Computed values

## an isolated pair of neutral Ga and Ba atoms, lowest electronic state found, the interaction energy over the bare nuclei's repulsion
scalar-relativistic r2SCAN results
remark: not checked against measurements
V(r)/[Z₁Z₂e²/(4πε₀r)] at a separation of 1.3 Å: 0.00300
V(r)/[Z₁Z₂e²/(4πε₀r)] at a separation of 1.4 Å: 0.00222
V(r)/[Z₁Z₂e²/(4πε₀r)] at a separation of 1.5 Å: 0.00164
V(r)/[Z₁Z₂e²/(4πε₀r)] at a separation of 1.6 Å: 0.00120
V(r)/[Z₁Z₂e²/(4πε₀r)] at a separation of 1.8 Å: 0.000623
V(r)/[Z₁Z₂e²/(4πε₀r)] at a separation of 2 Å: 0.000297

## an isolated pair of neutral Ti and Y atoms, lowest electronic state found, the interaction energy over the bare nuclei's repulsion
scalar-relativistic r2SCAN results
remark: not checked against measurements
V(r)/[Z₁Z₂e²/(4πε₀r)] at a separation of 0.6 Å: 0.0414
V(r)/[Z₁Z₂e²/(4πε₀r)] at a separation of 0.7 Å: 0.0292
V(r)/[Z₁Z₂e²/(4πε₀r)] at a separation of 0.8 Å: 0.0204

## an isolated pair of neutral Nb and Ag atoms, lowest electronic state found, the interaction energy over the bare nuclei's repulsion
scalar-relativistic r2SCAN results
remark: not checked against measurements
V(r)/[Z₁Z₂e²/(4πε₀r)] at a separation of 2.2 Å: -3.47e-05
V(r)/[Z₁Z₂e²/(4πε₀r)] at a separation of 2.4 Å: -0.000105

## single gas-phase pair of neutral F and Os atoms, lowest state found, V(r)/(Z_1Z_2e²/4πε_0r)
scalar-relativistic r2SCAN results
remark: not checked against measurements
V(r)/[Z₁Z₂e²/(4πε₀r)] at a separation of 0.5 Å: 0.0508
V(r)/[Z₁Z₂e²/(4πε₀r)] at a separation of 0.6 Å: 0.0329
V(r)/[Z₁Z₂e²/(4πε₀r)] at a separation of 0.7 Å: 0.0211

## single gas-phase pair of neutral Si and Ar atoms, lowest state found, V(r)/(Z_1Z_2e²/4πε_0r)
scalar-relativistic r2SCAN results
remark: not checked against measurements
V(r)/[Z₁Z₂e²/(4πε₀r)] at a separation of 0.45 Å: 0.107
V(r)/[Z₁Z₂e²/(4πε₀r)] at a separation of 0.5 Å: 0.0885
V(r)/[Z₁Z₂e²/(4πε₀r)] at a separation of 0.6 Å: 0.0628
V(r)/[Z₁Z₂e²/(4πε₀r)] at a separation of 0.7 Å: 0.0470
V(r)/[Z₁Z₂e²/(4πε₀r)] at a separation of 0.8 Å: 0.0368
V(r)/[Z₁Z₂e²/(4πε₀r)] at a separation of 0.9 Å: 0.0289

## single gas-phase pair of neutral K and Y atoms, lowest state found, V(r)/(Z_1Z_2e²/4πε_0r)
scalar-relativistic r2SCAN results
remark: not checked against measurements
V(r)/[Z₁Z₂e²/(4πε₀r)] at a separation of 0.25 Å: 0.189
V(r)/[Z₁Z₂e²/(4πε₀r)] at a separation of 0.3 Å: 0.149
V(r)/[Z₁Z₂e²/(4πε₀r)] at a separation of 0.35 Å: 0.121
V(r)/[Z₁Z₂e²/(4πε₀r)] at a separation of 0.4 Å: 0.0974
V(r)/[Z₁Z₂e²/(4πε₀r)] at a separation of 0.45 Å: 0.0777
V(r)/[Z₁Z₂e²/(4πε₀r)] at a separation of 0.5 Å: 0.0632

## single gas-phase pair of neutral Ge and Pd atoms, lowest state found, V(r)/(Z_1Z_2e²/4πε_0r)
scalar-relativistic r2SCAN results
remark: not checked against measurements
V(r)/[Z₁Z₂e²/(4πε₀r)] at a separation of 1.3 Å: 0.00224
V(r)/[Z₁Z₂e²/(4πε₀r)] at a separation of 1.4 Å: 0.00141
V(r)/[Z₁Z₂e²/(4πε₀r)] at a separation of 1.5 Å: 0.000821
V(r)/[Z₁Z₂e²/(4πε₀r)] at a separation of 1.6 Å: 0.000415
V(r)/[Z₁Z₂e²/(4πε₀r)] at a separation of 1.8 Å: -5.5e-05
V(r)/[Z₁Z₂e²/(4πε₀r)] at a separation of 2 Å: -0.000260

## single gas-phase pair of neutral Br and Pt atoms, lowest state found, V(r)/(Z_1Z_2e²/4πε_0r)
scalar-relativistic r2SCAN results
remark: not checked against measurements; lacks spin-orbit coupling, which matters here
V(r)/[Z₁Z₂e²/(4πε₀r)] at a separation of 1.1 Å: 0.00380
V(r)/[Z₁Z₂e²/(4πε₀r)] at a separation of 1.2 Å: 0.00256
V(r)/[Z₁Z₂e²/(4πε₀r)] at a separation of 1.3 Å: 0.00170
V(r)/[Z₁Z₂e²/(4πε₀r)] at a separation of 1.4 Å: 0.00111
V(r)/[Z₁Z₂e²/(4πε₀r)] at a separation of 1.5 Å: 0.000683
V(r)/[Z₁Z₂e²/(4πε₀r)] at a separation of 1.6 Å: 0.000385

## an isolated pair of neutral As and W atoms, lowest electronic state found, the interaction energy over the bare nuclei's repulsion
scalar-relativistic r2SCAN results
remark: not checked against measurements; lacks spin-orbit coupling, which matters here
V(r)/[Z₁Z₂e²/(4πε₀r)] at a separation of 1.6 Å: 0.000438
V(r)/[Z₁Z₂e²/(4πε₀r)] at a separation of 1.8 Å: 3.78e-05
V(r)/[Z₁Z₂e²/(4πε₀r)] at a separation of 2 Å: -0.000149
V(r)/[Z₁Z₂e²/(4πε₀r)] at a separation of 2.2 Å: -0.000215

## an isolated pair of neutral Pd and Cs atoms, lowest electronic state found, the interaction energy over the bare nuclei's repulsion
scalar-relativistic r2SCAN results
remark: not checked against measurements
V(r)/[Z₁Z₂e²/(4πε₀r)] at a separation of 0.8 Å: 0.0153
V(r)/[Z₁Z₂e²/(4πε₀r)] at a separation of 0.9 Å: 0.0110
V(r)/[Z₁Z₂e²/(4πε₀r)] at a separation of 1 Å: 0.00764
V(r)/[Z₁Z₂e²/(4πε₀r)] at a separation of 1.1 Å: 0.00527
V(r)/[Z₁Z₂e²/(4πε₀r)] at a separation of 1.2 Å: 0.00362
V(r)/[Z₁Z₂e²/(4πε₀r)] at a separation of 1.3 Å: 0.00247

## an isolated pair of neutral F and Tc atoms, lowest electronic state found, the interaction energy over the bare nuclei's repulsion
scalar-relativistic r2SCAN results
remark: not checked against measurements; r2SCAN's free Tc atom has a configuration that isn't the lowest in CCSD(T)
V(r)/[Z₁Z₂e²/(4πε₀r)] at a separation of 0.8 Å: 0.0188
V(r)/[Z₁Z₂e²/(4πε₀r)] at a separation of 0.9 Å: 0.0123
V(r)/[Z₁Z₂e²/(4πε₀r)] at a separation of 1 Å: 0.00805
V(r)/[Z₁Z₂e²/(4πε₀r)] at a separation of 1.1 Å: 0.00515
V(r)/[Z₁Z₂e²/(4πε₀r)] at a separation of 1.2 Å: 0.00313
V(r)/[Z₁Z₂e²/(4πε₀r)] at a separation of 1.3 Å: 0.00161

## single gas-phase pair of neutral Kr and Te atoms, lowest state found, V(r)/(Z_1Z_2e²/4πε_0r)
scalar-relativistic r2SCAN results
remark: not checked against measurements
V(r)/[Z₁Z₂e²/(4πε₀r)] at a separation of 0.7 Å: 0.0246
V(r)/[Z₁Z₂e²/(4πε₀r)] at a separation of 0.8 Å: 0.0171
V(r)/[Z₁Z₂e²/(4πε₀r)] at a separation of 0.9 Å: 0.0121
V(r)/[Z₁Z₂e²/(4πε₀r)] at a separation of 1 Å: 0.00874
V(r)/[Z₁Z₂e²/(4πε₀r)] at a separation of 1.1 Å: 0.00648
V(r)/[Z₁Z₂e²/(4πε₀r)] at a separation of 1.2 Å: 0.00485

## single gas-phase pair of neutral He and I atoms, lowest state found, V(r)/(Z_1Z_2e²/4πε_0r)
scalar-relativistic r2SCAN results
remark: not checked against measurements
V(r)/[Z₁Z₂e²/(4πε₀r)] at a separation of 2.4 Å: 0.000380
V(r)/[Z₁Z₂e²/(4πε₀r)] at a separation of 2.6 Å: 0.000202
V(r)/[Z₁Z₂e²/(4πε₀r)] at a separation of 2.8 Å: 0.000104
V(r)/[Z₁Z₂e²/(4πε₀r)] at a separation of 3 Å: 5.18e-05

## single gas-phase pair of neutral Ba and Pb atoms, lowest state found, V(r)/(Z_1Z_2e²/4πε_0r)
scalar-relativistic r2SCAN results
remark: not checked against measurements
V(r)/[Z₁Z₂e²/(4πε₀r)] at a separation of 0.9 Å: 0.00832
V(r)/[Z₁Z₂e²/(4πε₀r)] at a separation of 1 Å: 0.00590
V(r)/[Z₁Z₂e²/(4πε₀r)] at a separation of 1.1 Å: 0.00423

## an isolated pair of neutral Mg and Os atoms, lowest electronic state found, the interaction energy over the bare nuclei's repulsion
scalar-relativistic r2SCAN results
remark: not checked against measurements
V(r)/[Z₁Z₂e²/(4πε₀r)] at a separation of 0.25 Å: 0.164
V(r)/[Z₁Z₂e²/(4πε₀r)] at a separation of 0.3 Å: 0.125
V(r)/[Z₁Z₂e²/(4πε₀r)] at a separation of 0.35 Å: 0.0980
V(r)/[Z₁Z₂e²/(4πε₀r)] at a separation of 0.4 Å: 0.0780
V(r)/[Z₁Z₂e²/(4πε₀r)] at a separation of 0.45 Å: 0.0627
V(r)/[Z₁Z₂e²/(4πε₀r)] at a separation of 0.5 Å: 0.0505

## an isolated pair of neutral Ge and Kr atoms, lowest electronic state found, the interaction energy over the bare nuclei's repulsion
scalar-relativistic r2SCAN results
remark: not checked against measurements
V(r)/[Z₁Z₂e²/(4πε₀r)] at a separation of 2 Å: 0.000331
V(r)/[Z₁Z₂e²/(4πε₀r)] at a separation of 2.2 Å: 0.000152
V(r)/[Z₁Z₂e²/(4πε₀r)] at a separation of 2.4 Å: 5.82e-05
V(r)/[Z₁Z₂e²/(4πε₀r)] at a separation of 2.6 Å: 1.22e-05
V(r)/[Z₁Z₂e²/(4πε₀r)] at a separation of 2.8 Å: -8.24e-06